Simulation summary

MACE-MPA-0 (machine-learned potential) predicts that RhCo(10-10) (space group P63/mmc, hexagonal) (9.2 Å thick) has a surface energy σ of 1.97 J/m^2. PBE+D4 predicts that AuGa (space group Pnma, orthorhombic) (remark: doubtful: it includes the strain energy of another functional's geometry) has an E_form of -0.22 eV per atom. r2SCAN meta-GGA gives Hg substituting for In in MgInAlO4 (space group Imma) (1 in 4) a length of lattice vector a of 5.934 Å, a length of lattice vector b of 6.133 Å, a c-axis lattice parameter of 8.666 Å, an average bond length at the dopant site (6 nearest neighbors) of 2.250 Å and a relative change in volume per atom of 1.193 %. GGA-PBEsol gives W3Mo2Si10 (space group C2/m) a near-Fermi-level density of states (DOS, window half-width ≈ 0.4 eV) of 0.125 states/eV per atom.